DFT results

HSE06@PBE run on Al2GeSiO7 (Cm), F substituting for O (site 5 of 5), 7.14% F (remark: doubtful: differences from other cells or methods may come from unequal k-meshes, smearings or other settings) finished: maximum site-projected spin moment = 0.238 Bohr magnetons
DFT-PBEsol run on AuCu(100) slab (Pmmn, orthorhombic), film thickness 7.0 Å finished: DOS within ~0.2 eV of EF = 0.287 states/eV per atom
DFT-PBEsol run on Ba3SrTe4 (Pm-3m) finished: εs = 13
PBE+D3(BJ) run on germanium nitride (Ge3N4) (I-43d, cubic), neutral N interstitial (N_i), supercell size: 28 atoms, chemical potential limit: Ge-rich (remark: doubtful: it includes the strain energy of another functional's geometry) finished: defect formation energy = 3.9 eV